Simulation summary

[r²SCAN+U] Ba2Ac2Mn4O11 (space group Cmmm): first-neighbor distance r(Mn–O) = 1.88 Å, first-neighbor distance r(Ac–O) = 2.64 Å, first-neighbor distance r(Ba–O) = 2.85 Å
[r²SCAN+rVV10] fibrous red P (space group P-1): shortest P–P bond length = 2.19 Å
[r2SCAN] Sc3ZnO (space group P63/m): first-neighbor distance r(Sc–O) = 2.21 Å, first-neighbor distance r(Sc–Zn) = 2.84 Å
[r2SCAN] YMgPd5Si2 (space group P4/mmm): shortest Si–Si bond length = 2.29 Å, first-neighbor distance r(Pd–Si) = 2.37 Å, first-neighbor distance r(Y–Pd) = 2.90 Å, first-neighbor distance r(Mg–Pd) = 3.10 Å
[r²SCAN+rVV10] BaAuNpTe3 (space group Cmcm): first-neighbor distance r(Au–Te) = 2.77 Å, first-neighbor distance r(Np–Te) = 3.12 Å, first-neighbor distance r(Ba–Te) = 3.47 Å
[r2SCAN] Sr2Ag3Ga4Al (space group P-4m2): first-neighbor distance r(Ag–Ga) = 2.61 Å, first-neighbor distance r(Ga–Al) = 2.65 Å, first-neighbor distance r(Sr–Ag) = 3.37 Å
[r²SCAN+U] Be2MnF6 (space group C2/c): first-neighbor distance r(Be–F) = 1.52 Å, first-neighbor distance r(Mn–F) = 2.03 Å
[r2SCAN] SrPt (space group P63/mmc): shortest Pt–Pt bond length = 2.71 Å, first-neighbor distance r(Sr–Pt) = 3.11 Å
[r2SCAN] NiHf2S4 (space group Fd-3m): first-neighbor distance r(Ni–S) = 2.21 Å, first-neighbor distance r(Hf–S) = 2.55 Å
[r2SCAN] VFePt6 (space group P4/mmm): first-neighbor distance r(Fe–Pt) = 2.75 Å, shortest Pt–Pt bond length = 2.75 Å, first-neighbor distance r(V–Pt) = 2.75 Å
[r2SCAN] Rh2AgB (space group R-3m): first-neighbor distance r(Rh–B) = 2.11 Å, shortest Ag–Ag bond length = 2.85 Å
[r²SCAN+rVV10] C7H13N13O5 (space group P-1): first-neighbor distance r(H–O) = 0.97 Å, first-neighbor distance r(H–N) = 1.01 Å, first-neighbor distance r(C–H) = 1.08 Å, shortest N–N bond length = 1.28 Å, first-neighbor distance r(C–N) = 1.31 Å, first-neighbor distance r(O–N) = 1.34 Å
[r2SCAN] TaRhZn2 (space group P4mm): shortest Zn–Zn bond length = 2.62 Å, first-neighbor distance r(Rh–Zn) = 2.64 Å, first-neighbor distance r(Ta–Rh) = 2.66 Å
[r2SCAN] Mg2ZrSn (space group P4/mmm): shortest Mg–Mg bond length = 3.07 Å, first-neighbor distance r(Zr–Sn) = 3.07 Å
[r2SCAN] TlAlP2S7 (space group C2): first-neighbor distance r(P–S) = 2.02 Å, first-neighbor distance r(Al–S) = 2.40 Å, first-neighbor distance r(Tl–S) = 3.38 Å
[r2SCAN] Li3CmSe3 (space group R-3): first-neighbor distance r(Li–Se) = 2.56 Å, Cm–Se nearest-neighbor distance = 2.91 Å
[r2SCAN] K3Y2RhO6 (space group C2/m): first-neighbor distance r(Rh–O) = 2.16 Å, first-neighbor distance r(Y–O) = 2.28 Å, first-neighbor distance r(K–O) = 2.67 Å
[r²SCAN+rVV10] Ba2RhIn (space group Cm): first-neighbor distance r(Rh–In) = 2.70 Å, first-neighbor distance r(Ba–Rh) = 3.18 Å
[r2SCAN] ZrNbMn (space group Imma): shortest Mn–Mn bond length = 2.65 Å, shortest Nb–Nb bond length = 2.68 Å, first-neighbor distance r(Zr–Nb) = 3.12 Å
[r2SCAN] CaScNi10 (space group Pmmm): shortest Ni–Ni bond length = 2.36 Å, first-neighbor distance r(Sc–Ni) = 2.68 Å, first-neighbor distance r(Ca–Ni) = 2.81 Å
[r2SCAN] ZrNbRu2 (space group P4/mmm): first-neighbor distance r(Nb–Ru) = 2.75 Å, first-neighbor distance r(Zr–Ru) = 2.81 Å
[r²SCAN+rVV10] K3CeDy3S8 (space group R-3m): first-neighbor distance r(Ce–S) = 2.73 Å, first-neighbor distance r(Dy–S) = 2.74 Å, first-neighbor distance r(K–S) = 3.18 Å
[r²SCAN+rVV10] AuCl3 (space group P21/c): first-neighbor distance r(Au–Cl) = 2.26 Å
[r2SCAN] Mg3Au2Ga (space group Immm): first-neighbor distance r(Mg–Au) = 2.72 Å, first-neighbor distance r(Au–Ga) = 2.74 Å